Compound, Space group, System, Functional, V/N [Å3/atom]
B32 LiAl, -, +1.5% isotropic strain within the (001) plane, revPBE, 16.6
MnCoF4, Cmm2, -, DFT (PBE), 12.7
Fe3Co5, "Pmm2, orthorhombic", -, DFT (PBE), 11.3
TaNbMo2P4, "Imm2, orthorhombic", -1.6% isotropic strain within the (100) plane, PET-OMat-S (machine-learned potential), 15.0